- monoclinic Sc$_{4}$TiO$_{8}$ in C2/m, #12, -0.75% (010) biaxial strain: r²SCAN lowest zone-centre optic mode frequency (negative when imaginary) -207.8 cm-1, direction-averaged optical dielectric constant 4.474, direction-averaged n(0) 2.115
- tetragonal FeNi$_{2}$HgN in P4/mmm, #123: SevenNet-l3i5 (machine-learned potential) K$_{0}$ 202 GPa
- tetragonal YRh$_{2}$Sn in I4/mmm, #139: r²SCAN length of lattice vector a 4.495 Å, lattice parameter c 7.127 Å, mass density 9.536 g/cm3, mean distance to the closest neighbouring atom 2.868 Å
- RbNa2Sc3S6 in Cm: HSE12 Debye temperature (elastic) 361.4 K